| Crystal | Symmetry | Theory | Volume [Å³ per atom] |
|---|---|---|---|
| rhombohedral Al2W5 | R-3m | OFR2 | 15.4 |
| monoclinic Au2Ag2In | C2/m | HSE | 18.3 |